[DFT-PBEsol] monoclinic Au₅In [P2/m]: lowest ω_opt(Γ) (< 0 if imaginary) = 54.38 cm-1
[DFT-PBEsol] orthorhombic MgCd₂SSe₂ [Cmc2₁]: lowest ω_opt(Γ) (< 0 if imaginary) = 39.18 cm-1
[MACE-MPA-0 (machine-learned potential)] rhombohedral Zr₃NO [R3̄]: lowest ω_opt(Γ) (< 0 if imaginary) = 129.6 cm-1
[DFT-PBEsol] rhombohedral Co₃Cu [R3̄m]: lowest ω_opt(Γ) (< 0 if imaginary) = 100.1 cm-1
[PET-MAD-S 1.6 (machine-learned potential)] MoIr5 [C2/m]: lowest ω_opt(Γ) (< 0 if imaginary) = 110.2 cm-1
[DFT-PBEsol] Zn2In2O5 [R3m]: lowest ω_opt(Γ) (< 0 if imaginary) = 59.30 cm-1
[DFT-PBEsol] rhombohedral CaTaN₂ [R3̄m]: lowest ω_opt(Γ) (< 0 if imaginary) = 166.0 cm-1
[DFT-PBEsol] Pd4Bi3 [I4/mmm]: lowest ω_opt(Γ) (< 0 if imaginary) = 34.51 cm-1
[DFT-PBEsol] orthorhombic Sc₃GaO [Cmcm]: lowest ω_opt(Γ) (< 0 if imaginary) = 110.8 cm-1
[rVV10] monoclinic NiNb₂S₆ [C2/m]: lowest ω_opt(Γ) (< 0 if imaginary) = 77.63 cm-1
[PET-OMat-S (machine-learned potential)] MgAg2GeS4 [I-4]: lowest ω_opt(Γ) (< 0 if imaginary) = 32.01 cm-1
[PET-MAD-S 1.6 (machine-learned potential)] tetragonal V₅GaGe₂ [I4/mcm]: lowest ω_opt(Γ) (< 0 if imaginary) = 77.63 cm-1
[EAM (force field)] tetragonal Fe₃Co₃Pt₂Ni₂ [P4mm] (remark: doubtful: it relaxed to a cell whose proportions differ from the given one's by over 8%): lowest ω_opt(Γ) (< 0 if imaginary) = 65.77 cm-1
[DFT-PBEsol] monoclinic Co₂PtNi₈ [C2/m]: lowest ω_opt(Γ) (< 0 if imaginary) = 132.9 cm-1
[DFT-PBEsol] trigonal Mg₂Ir₃Sb [P3̄m1]: lowest ω_opt(Γ) (< 0 if imaginary) = 104.1 cm-1
[PET-MAD-S 1.6 (machine-learned potential)] trigonal Pb₂SnSeTe₂ [P3m1]: lowest ω_opt(Γ) (< 0 if imaginary) = 23.40 cm-1